Task: estimate the HSE06 result for In_Hf point defect close to the interface of amorphous HfO2 on amorphous InGa3Zn2O8 (2.2 Å into the amorphous HfO2 from interface 2, at a site bonded to 6 O) (remark: one site in one model; involves a charge at which the stack's own anions bond to each other; this method missed its lab check).
Answer: transition level above valence band of amorphous InGa3Zn2O8 (+1/-1) 1.16 eV, transition level below conduction band of amorphous InGa3Zn2O8 (+1/-1) 1.70 eV, transition level above valence band of amorphous HfO2 (+1/-1) 1.08 eV and transition level below conduction band of amorphous HfO2 (+1/-1) 4.47 eV

Q: What does HISS give for In_Al point defect close to the interface of amorphous Al2O3 on amorphous InGa3Zn2O8 (0.0 Å into the amorphous InGa3Zn2O8 from interface 2, at a site bonded to 4 O) (remark: one site in one model; a metastable level in HSE06; involves a charge at which the stack's own anions bond to each other; not converged with the cell's size; the same calculation in HSE06 missed its lab check)?
A: The transition level above valence band of amorphous InGa3Zn2O8 (+2/+1) is 1.74 eV.